Calculated properties

At the GGA-PBEsol level, Ir/W(110) (single adatom) (remark: the same calculation in r2SCAN+rVV10 missed its lab check on metal adatoms) shows an adsorption energy from the free atom (negative if bound) of -8.526 eV.
According to RPBE, a single Mo adatom on a 1-ML pseudomorphic Zn overlayer on Cu(111) (remark: the same calculation in r2SCAN+rVV10 missed its lab check on metal adatoms; functionals disagree on its spin; the added element's arrangement is assumed) has an adsorption energy from the free atom (negative if bound) of -2.299 eV.
According to GGA-PBEsol, Mo/Ru(0001) (single adatom) (remark: the same calculation in r2SCAN+rVV10 missed its lab check on metal adatoms) has an adsorption energy from the free atom (negative if bound) of -6.111 eV.
At the GGA-PBEsol level, a single Ru adatom on one layer of pseudomorphic Ti on Ta(110) (remark: the same calculation in r2SCAN+rVV10 missed its lab check on metal adatoms; the added element's arrangement is assumed) shows an adsorption energy from the free atom (negative if bound) of -7.669 eV.
According to r2SCAN+rVV10, a single Cu adatom on bare RuO2(110) (remark: this method missed its lab check on metal adatoms; the slab's magnetism may be an artefact) has an adsorption energy from the free atom (negative if bound) of -2.640 eV.
At the r2SCAN+rVV10 level, a single Ru adatom on Mo(110) with Ta in a quarter of its top layer (remark: this method missed its lab check on metal adatoms; the added element's arrangement is assumed) shows an adsorption energy from the free atom (negative if bound) of -6.231 eV.
At the GGA-PBEsol level, Cu/Ir(110) (single adatom) (remark: the same calculation in r2SCAN+rVV10 missed its lab check on metal adatoms) shows an adsorption energy from the free atom (negative if bound) of -4.406 eV.
At the HSE06+D3(BJ)//r2SCAN+rVV10 level, one Cu adatom on unpassivated Si(100) with buckled Si–Si dimers in a p(2×2) arrangement (remark: the same calculation in r2SCAN+rVV10 missed its lab check on metal adatoms; the adatom is metastable, as it's lower once it enters or rearranges the surface; D3's coefficients switch near this geometry) shows an adsorption energy from the free atom (negative if bound) of -2.860 eV.